Crystal	Symmetry	Case	Method	Remark	Result
reaction Rh(hfac)(CO)2(g) + 9/2 HCHO(g) → Rh(s) + 3/2 C2H2(g) + 17/2 CO(g) + 1/2 H2(g) + 6 HF(g)	-	hfac: hexafluoroacetylacetonate	r²SCAN+rVV10//rev-vdW-DF2	this method missed its lab check, putting depositions too far uphill	reaction energy from total electronic energies 6.30 eV; reaction free energy ΔG(T = 200 °C, pi = 1 bar for each gas) -2.29 eV; reaction free energy ΔG(T = 300 °C, pi = 1 bar for each gas) -3.93 eV; reaction free energy ΔG(T = 400 °C, pi = 1 bar for each gas) -5.57 eV
reaction Ni(acac)2(g) + 4 SiH3Cl(g) → NiSi2(s) + 2 SiCl2(g) + 3 C2H2(g) + 4 CO(g) + 10 H2(g)	-	acac: acetylacetonate	r²SCAN+rVV10//rev-vdW-DF2	this method missed its lab check, putting depositions too far uphill	reaction energy from total electronic energies 16.50 eV; reaction free energy ΔG(T = 200 °C, pi = 1 bar for each gas) 5.59 eV; reaction free energy ΔG(T = 300 °C, pi = 1 bar for each gas) 3.67 eV; reaction free energy ΔG(T = 400 °C, pi = 1 bar for each gas) 1.73 eV
HfCp(NMe2)3 adsorbed on Si(100)-(2×1), with one F on each dimer atom	-	coverage 0.85 per nm², reacted: split into HfC9H17N2F (with F from the surface, unbound) and C2H6N (on Si), 1 Hf-N bond opened	HSE06-D3//r²SCAN+rVV10	not checked against measurements; other products may be lower	adsorption energy of the reacted state relative to the gas-phase molecule (negative if exothermic) -1.79 eV
SiH3SiH2 adsorbate on the Si termination of CoSi2(111) with an existing SiCl adlayer (5.4 SiCl nm⁻²)	-	supercell area of 1.12 nm²	r²SCAN+rVV10//rev-vdW-DF2	the same calculation in rev-vdW-DF2 missed its lab check on clean surfaces; a bond is so stretched that an adsorbate may be little more than its pieces	adsorption energy relative to that on the clean surface (positive = destabilized) 0.74 eV
van der Waals bilayer of WSSe in AbA BcB registry with the S sides of its two S-W-Se layers facing each other	-	site letters run upward, cations lowercase and anions uppercase, doped between two symmetric gate electrodes, Fermi statistics at 300 K, nuclei fixed	r²SCAN+rVV10	not checked against measurements; rough if the carriers fill a light pocket	Fermi level relative to the valence band maximum at a hole density of 3×10¹³ cm⁻² -90 meV; Fermi level relative to the valence band maximum at a hole density of 1×10¹³ cm⁻² -20 meV; Fermi level relative to the valence band maximum at a hole density of 0.3×10¹³ cm⁻² 23 meV; Fermi-level offset EF − Ec at an n-type sheet carrier concentration of 0.3×10¹³ cm⁻² -41 meV; Fermi-level offset EF − Ec at an n-type sheet carrier concentration of 1×10¹³ cm⁻² -14 meV; Fermi-level offset EF − Ec at an n-type sheet carrier concentration of 3×10¹³ cm⁻² 6 meV
carbon	No. 227	stretched equally in all directions within (110), thickness unconstrained	DFT-PBEsol	-	in-plane Cauchy stress (σ1 + σ2)/2 under 0.8% biaxial strain 9.71 GPa; in-plane Cauchy stress (σ1 + σ2)/2 under 2% biaxial strain 23.1 GPa; in-plane Cauchy stress (σ1 + σ2)/2 under 4% biaxial strain 42.4 GPa; in-plane Cauchy stress (σ1 + σ2)/2 under 6% biaxial strain 58.2 GPa; in-plane Cauchy stress (σ1 + σ2)/2 under 8% biaxial strain 70.9 GPa; in-plane Cauchy stress (σ1 + σ2)/2 under 10% biaxial strain 80.5 GPa
amorphous TiO2 surface bearing 4.1 OH groups per nm²	-	reaction O-H* + Ru(EtCp)(dmpd) → O-Ru(dmpd)* + EtCpH (Ru(EtCp)(dmpd) = (2,4-dimethylpentadienyl)(ethylcyclopentadienyl)ruthenium), 1.46 nm² supercell, gas pressure 10 Pa	transition-state theory on optB88-vdW//r²SCAN+rVV10	r2SCAN+rVV10 missed its lab check on sticking probabilities; one patch of a glass that a learned potential made; with estimated vibrations	log10 of the rate constant from the adsorbed state in s⁻¹ at 250 °C -2.6
amorphous hydrogenated silicon carbonitride (a-SiCN:H) containing 39 at.% hydrogen (Si36N22C28H54 model)	-	one Ne atom, transition state of the bottleneck hop in one glass model, through a ring of 12 Si, 5 C and 7 N, centred 1.75 Å from the closest atom of the undistorted host, tightest contact 2.01 Å from guest Ne to host H	r²SCAN+rVV10	the glass is a bond-switching model	highest harmonic frequency from the guest-only partial Hessian 330 cm⁻¹; 2nd highest guest harmonic frequency in the frozen-host approximation 140 cm⁻¹
amorphous InGaZnO4 (cooled at 270 K/ps)	-	O atom (bonded to 2 Ga and 1 Zn; 3.69 Å from the defect) at interstitial H (charge +1; as a hydroxyl; nearest metals Ga at 2.6 Å, Zn at 2.7 Å, In at 2.7 Å, In at 3.0 Å and In at 3.0 Å)	HSE06 on r²SCAN geometries	such values missed their lab check; a learned potential made the glass; includes a lasting rearrangement of the glass	¹⁷O QCC (C_Q) 4.77 MHz
missing O atom at the (100) 180° domain wall of ferroelectric orthorhombic Hf0.5Zr0.5O2 (space group Pca2₁)	-	with the tetragonal pattern reversed and the polar layers in register, cations ordered in planes that alternate along c, charge +2, defect at (0.25, 0.75, 0.25) of the non-polar parent's cell, 3-fold O site, one defect per 51 Å² of wall, wall moving with oxygen crossing the cation plane	HSE06 on r²SCAN+rVV10 geometries	not checked against measurements	energy barrier for moving the defect-free domain wall over the same wall area 0.106 eV
gaseous YCp3	-	name: tris(cyclopentadienyl)yttrium	r²SCAN-D4//ωB97X-D3(BJ)	not checked against measurements; more diffuse functions might bind the anion more	adiabatic electron affinity EA_ad 0.48 eV; vertical photodetachment energy of the anion 0.40 eV
bare Ru(0001)	-	N atom (bonded to 3 C, and to Ru of the surface; one of 2 alike) of intact adsorbed 1,3-dimethylimidazol-2-ylidene, coverage 0.99 per nm²	r²SCAN ΔSCF on r²SCAN+rVV10 geometries	its lab check passed, but had no case like this	Fermi-referenced N 1s XPS binding energy calibrated to a single measured peak 400.18 eV
gaseous Rh(NH3)	-	name: amminerhodium	B2GP-PLYP-D3(BJ)//ωB97X-D3(BJ)	-	ΔEel(doublet → quartet) 0.45 eV
Ti-substituted CaTiO3 perovskite (1 Ti replacing Ca, 1 Ca vacancy, 8-f.u. cell)	-	lowest arrangement found, stress-free, space group Pmm2, pseudocubic axes a ≤ b ≤ c, single domain at 0 K and fixed strain	r²SCAN+rVV10 with PBEsol's Born charges and ε∞	this method missed its lab check; the cell is polar, so this may be a frozen ferroelectric's response; r2SCAN+rVV10 overestimates undoped CaTiO3's permittivity	average static dielectric constant 81.5; εa(0) 107; static relative permittivity along the b axis 108; static relative permittivity along the c axis 28.9
clean TiN(100)	-	ordered monolayer of the thiol C8H18S (R-SH → RS* + ½ H2, R = octyl), Γ = 3.2 molecules nm⁻², 2/cell	rev-vdW-DF2	this kind of calculation missed its lab check; such changes were mostly too negative	work function shift ΔΦ on coating 0.96 eV
free-standing rutile (P42/mnm) GeO2(110) slab with 6 cation layers	-	bare surfaces	one-shot HSE06 on r²SCAN+rVV10 orbitals and geometries	not checked against measurements; the k-mesh can miss a band edge	energy from the valence band maximum to the vacuum level (average of both surfaces) 9.09 eV; Eea averaged over the two sides 5.75 eV; theoretical band-gap energy (counting any surface states) 3.34 eV
amorphous SiO2 surface bearing 4.1 OH groups per nm²	-	reaction [CHO2]* + HfCp(NMe2)3 → NMe2* + [CHO2]Hf(C5H5)(NMe2)2 (HfCp(NMe2)3 = (cyclopentadienyl)tris(dimethylamido)hafnium) at a full inhibitor layer of HCOOH (bound by HCOOH + OH* → CHO2* + H2O; 4.1 per nm²), less one molecule per cell,, 1.45 nm² supercell, gas pressure 10 Pa	transition-state theory on HSE06-D3(BJ)//r²SCAN+rVV10	not checked against measurements; from a constrained structure, not a true saddle; one patch of a glass that a learned potential made; the slab has a lower form; with estimated vibrations	log10 of the rate constant from the adsorbed state in s⁻¹ at 250 °C 1.4
(Sc, H) co-doped rutile TiO2 (1 Ti-site Sc and 1 interstitial H in 16 f.u.)	-	lowest in energy of the arrangements tried, relaxed to σij = 0, P1 space group, indexed on the ideal rutile cell with a ≤ b	DFT-PBEsol	the same calculation in r2SCAN+rVV10 missed its lab check; the rutile cell can't hold a distortion that may lower it; functionals disagree on how polar it is; the cell is polar, so this may be a frozen ferroelectric's response; undoped rutile TiO2 comes out much too soft	polar soft-mode frequency ωSM along a 62 cm⁻¹; polar soft-mode frequency ωSM along b 75 cm⁻¹; soft-mode frequency along the c axis 72 cm⁻¹; soft-mode dielectric strength normalised to the sum over all polar phonons (E ∥ a) 0.11; ratio of the soft-mode dielectric strength to the ionic permittivity along b 0.14; fractional soft-mode contribution to ε_ion along c 0.20
cubic rock salt Al0.67Sc0.33N:O (O on 12.5% of anion sites) with compensating cation vacancies on 4.17% of cation sites	-	relaxed lattice parameters and positions (zero stress), one Al30Sc16N42O6 SQS, no configurational averaging	HSE06 on r²SCAN+rVV10 geometries	this method missed its lab check	theoretical band-gap energy (counting any defect levels) 2.78 eV
Σ67 (337)[1-10] symmetric tilt grain boundary in rock-salt TaC	-	-	DFT-PBEsol	not checked against measurements	grain boundary energy per unit area 2.451 J m-2
C54 TiSi2	Fddd	Ge migration by the vacancy mechanism, path: the lowest for long-range travel along one line, on Ti's site, paired with a vacancy of Ti	DFT-PBEsol	a rival form or path lies close; it may have changed its form; not checked against measurements	migration barrier Em (ε_biaxial = -2%, (001) plane) 3.789 eV
H-covered Ge(001)-2×1, with its top layer of Si	-	cell's unreacted Si-H bonds (14, held in place) around the step H* + H* → H2(g) (with both atoms from the first of two neighbouring top atoms that aren't dimerised (SiH-H and SiH-H); each site atom also has an outer H), 2.6 nm² surface cell	PBEsol Born charges	not checked against measurements; rough, from few k-points	total IR int. of their str. modes (before step, out-of-plane E-field) 217 km/mol
H-atom loss on electron ionization of gaseous RuHCl (products: RuCl⁺ + H + 2 e⁻)	-	-	ωB97M-V//ωB97X-D3(BJ)	not checked against measurements; a ground state's spin is unsure	thermodynamic threshold (T = 0 K) 10.55 eV
zinc-blende SiGe	F-43m	Y on Si's site, an ordered alloy, in its lowest form at each charge	DD-r²SCAN	not checked against measurements	(−/0) charge transition level above the VBM 0.39 eV; ∂(ε(0/-1) − E_VBM)/∂P -26 meV/GPa; pressure coefficient of the energy separation from the (0/-1) level up to the CBM 10 meV/GPa
zinc-blende aluminium antimonide	-	arsenic-on-aluminum substitution, with 1 × 10²⁰ cm⁻³ of charge-neutral defects	r²SCAN + T-matrix and Boltzmann transport	this method missed its lab check	mean phonon-defect scattering rate at 0.5 THz (force-constant perturbation only) 0.31 ns⁻¹; mean phonon-defect scattering rate at 1 THz (force-constant perturbation only) 8.8 ns⁻¹; mean phonon-defect scattering rate at 1.5 THz (force-constant perturbation only) 150 ns⁻¹; mean phonon-defect scattering rate at 2 THz (force-constant perturbation only) 67 ns⁻¹; mean phonon-defect scattering rate at 3 THz (force-constant perturbation only) 43 ns⁻¹
reaction WO(NH2)2(g) + e⁻ → WO(NH2)⁻(g) + NH2(g)	-	-	r²SCAN-D4//ωB97X-D3(BJ)	not checked against measurements; a ground state's spin is unsure	thermodynamic threshold (T = 0 K) 3.46 eV
tungsten silicide	No. 139	carbon-on-silicon substitution	DFT (r2SCAN)	-	relaxation volume in a 225-site supercell -3.6 Å^3; nearest defect atom–Si distance 2.07 Å; off-center displacement of the C defect atom 0.59 Å; Bader charge on the C point-defect atom -1.34 e
a-Si3N4 with 4.3 NH2/nm² and 4.3 NH/nm²	-	(benzene)(1,3-cyclohexadiene)ruthenium adsorbed, surface cell area 1.16 nm²	ωB97M-V//r²SCAN+rVV10	not checked against measurements; one patch of a glass that a learned potential made; the slab has a lower form	energy change on adsorption of the intact molecule (negative if bound) -1.05 eV
Ni2Ta9S6	No. 189	r2SCAN-relaxed structure	r²SCAN with spin–orbit coupling	-	G/A (ballistic) across (0001) 0.226 ×10¹⁵ S/m²; G/A (ballistic) across (10-10) 0.0665 ×10¹⁵ S/m²; G/A (ballistic) across (11-20) 0.0669 ×10¹⁵ S/m²; G/A (ballistic) across (10-11) 0.213 ×10¹⁵ S/m²
clean (0001)-oriented α-Al2O3 slab	-	ligand transfer O* + COCl2 → O-COCl* + Cl*, which hands Cl to a top Al atom (originally bonded to 3 O), 1.37 nm² supercell	transition-state theory on rev-vdW-DF2//r²SCAN+rVV10	not checked against measurements; the barrier may be largely the molecule's release from another site	lg(r/s⁻¹) per free surface site at 150 °C, starting from the gas at a pressure of 1 Torr 2.9; lg(r/s⁻¹) per free surface site at 250 °C, starting from the gas at a pressure of 1 Torr 2.5; lg(r/s⁻¹) per free surface site at 350 °C, starting from the gas at a pressure of 1 Torr 2.3; log10 of the rate constant (s⁻¹) from the adsorbed state at 150 °C 5.4; log10 of the rate constant (s⁻¹) from the adsorbed state at 250 °C 6.8; log10 of the rate constant (s⁻¹) from the adsorbed state at 350 °C 7.8
one Co atom on a free-standing trigonal-prismatic (1H) WSe2 monolayer missing two adjacent Se atoms from its upper face	-	-	r²SCAN+rVV10	this method missed its lab check	E_ads at the most favorable site, referenced to the isolated atom, positive for binding 4.03 eV; ETS (through-sheet penetration, free atom = 0) -1.13 eV; ΔE at the most stable site vs. bulk Co 0.86 eV; ΔETS for passing through the sheet (ref. bulk Co) 3.77 eV; lowest-energy-site energy with respect to an adatom on the pristine monolayer -2.32 eV; ETS for penetration vs. adatom on the pristine sheet 0.59 eV
reaction Cu(dmap)* → Cu(CH3N(CH3)CH2CH(CH2)O)* + H* on Al-terminated θ-CuAl2(001)	-	dmap: 1-dimethylamino-2-propoxide	harmonic transition-state theory on r²SCAN+rVV10//rev-vdW-DF2	the same calculation in rev-vdW-DF2 missed its lab check on barriers	base-10 logarithm of the forward reaction rate constant in s⁻¹ at 200 °C -2.5; base-10 logarithm of the forward reaction rate constant in s⁻¹ at 300 °C 0.2; base-10 logarithm of the forward reaction rate constant in s⁻¹ at 400 °C 2.1; 300 °C reverse rate constant per site at unit coverages, log10(k/s⁻¹) 2.0